DFT results

compound & symmetry & functional & result \\
\hline
TaSe4At & #2 & r2SCAN+rVV10 & product of resistivity and electron mean free path along the least favourable axis 324 ×10⁻¹⁶ Ω m² \\
Sr2Ni4GeP3 & #115 & r2SCAN & product of resistivity and electron mean free path along the least favourable axis 21.6 ×10⁻¹⁶ Ω m² \\
Mg3Ru3Ga2B & P-62m & r2SCAN & product of resistivity and electron mean free path along the least favourable axis 34.7 ×10⁻¹⁶ Ω m² \\
La2Cu3ZnGa4 & #115 & r2SCAN & product of resistivity and electron mean free path along the least favourable axis 17.9 ×10⁻¹⁶ Ω m² \\
SrRuRhB2 & #119 & r2SCAN & product of resistivity and electron mean free path along the least favourable axis 62.9 ×10⁻¹⁶ Ω m² \\
ScZnSn2 & #123 & r2SCAN & product of resistivity and electron mean free path along the least favourable axis 13.5 ×10⁻¹⁶ Ω m² \\
Mg2RhBi & P4/mmm & r2SCAN & product of resistivity and electron mean free path along the least favourable axis 14.7 ×10⁻¹⁶ Ω m² \\
La2TiRh4Ge3 & P-4m2 & r2SCAN & product of resistivity and electron mean free path along the least favourable axis 54.3 ×10⁻¹⁶ Ω m² \\
MnZr3Se6 & #148 & r2SCAN & product of resistivity and electron mean free path along the least favourable axis 141 ×10⁻¹⁶ Ω m² \\
Ba3Pd3In & Cmcm & r2SCAN & product of resistivity and electron mean free path along the least favourable axis 41.6 ×10⁻¹⁶ Ω m² \\
LaMgPt2P2 & #164 & r2SCAN & product of resistivity and electron mean free path along the least favourable axis 141 ×10⁻¹⁶ Ω m² \\
Ti2CrRh & #123 & r2SCAN & product of resistivity and electron mean free path along the least favourable axis 13.8 ×10⁻¹⁶ Ω m²; current spin polarization -34 % \\
SmNiAs & #187 & r2SCAN & product of resistivity and electron mean free path along the least favourable axis 19.4 ×10⁻¹⁶ Ω m² \\
Mn3Ni12Ge & #123 & r2SCAN & product of resistivity and electron mean free path along the least favourable axis 16.0 ×10⁻¹⁶ Ω m²; current spin polarization 59 % \\
Ca3Au4Sn4 & #71 & r2SCAN & product of resistivity and electron mean free path along the least favourable axis 25.2 ×10⁻¹⁶ Ω m² \\
YNiB4 & #139 & r2SCAN & product of resistivity and electron mean free path along the least favourable axis 23.8 ×10⁻¹⁶ Ω m² \\
Sr2Au5Ga3 & #115 & r2SCAN & product of resistivity and electron mean free path along the least favourable axis 60.4 ×10⁻¹⁶ Ω m² \\
La6IrGe2 & P-62m & r2SCAN & product of resistivity and electron mean free path along the least favourable axis 20.7 ×10⁻¹⁶ Ω m² \\
HfBi2 & I4/mcm & r2SCAN+rVV10 & product of resistivity and electron mean free path along the least favourable axis 50.1 ×10⁻¹⁶ Ω m² \\
La3Pd8Zn & R3m & r2SCAN & product of resistivity and electron mean free path along the least favourable axis 38.8 ×10⁻¹⁶ Ω m² \\
CaY4Bi5 & #71 & r2SCAN+rVV10 & product of resistivity and electron mean free path along the least favourable axis 65.8 ×10⁻¹⁶ Ω m² \\
VMoNiIr & #47 & r2SCAN & product of resistivity and electron mean free path along the least favourable axis 9.35 ×10⁻¹⁶ Ω m² \\
Sc7Au2S2 & #44 & r2SCAN & product of resistivity and electron mean free path along the least favourable axis 100 ×10⁻¹⁶ Ω m²; current spin polarization 9 % \\
SrPtSi2 & #166 & r2SCAN & product of resistivity and electron mean free path along the least favourable axis 35.3 ×10⁻¹⁶ Ω m² \\